Simulation summary

* CsZnI3 (space group Cmc21): r2SCAN+rVV10 density 4.58 g cm⁻³, E_compound − E_competing phases -1 meV atom⁻¹, atomisation energy per atom 2.50 eV atom⁻¹
* Fe3CoB4 (iron cobalt boride) (space group Pm): r2SCAN, for its lowest face γs 2.13 J/m^2, workfunction ϕ 5.10 eV
* NaInS2 (sodium indium sulfide) (space group R-3m): HSE computed bandgap 2.80 eV; vs measured: band gap 2.3 eV
* AsS3Sc6 (space group P21/m): a learned potential, on slabs that it relaxed and DFT didn't area-weighted surface energy of the Wulff shape (MLIP-relaxed slabs, no DFT relaxation) 1.20 J/m^2, relative area of the predominant {hkl} family on the equilibrium crystal shape (ECS), from MLIP-optimized slabs without DFT reoptimization 14 %, flatness of the equilibrium crystal shape from slabs relaxed with a machine-learning potential rather than DFT 1.02, elongation of the Wulff polyhedron based on surface slabs relaxed by a machine-learned force field instead of DFT 1.02, sphericity of the equilibrium crystal shape from slabs relaxed with a machine-learning potential rather than DFT 0.94
* Ag2In2STe3 (space group C2): G0W0 with spin-orbit coupling computed bandgap 0.98 eV
* Ca3AlN (calcium aluminum nitride) (space group Pm-3m): r²SCAN rigidity modulus 39 GPa, elastic modulus 95 GPa
* B20 NiSi (space group P213), isolated Sn solute atom: r²SCAN dissolution energy of tin 1.57 eV, solution energy of Sn at the solubility limit 1.57 eV, Sn impurity relaxation volume Ω_rel 10.3 Å3
* Ge3LaRh6Si (space group P-6m2): r2SCAN, from the Fermi surface mean plasma energy ħω_p 3.21 eV
* Mo3N2 (space group Immm), (130) surface: r²SCAN workfunction 3.86 eV
* TiRhSi (space group Pnma), (110) surface: r²SCAN workfunction 4.15 eV
* MgZn3Te4 (magnesium zinc telluride) (space group I-42m): r2SCAN+rVV10 density 5.15 g cm⁻³, E_compound − E_competing phases 13 meV atom⁻¹, atomisation energy per atom 2.74 eV atom⁻¹
* intermetallic HfIr2Zn (space group Fm-3m): r²SCAN net spin moment 0.00 μB/atom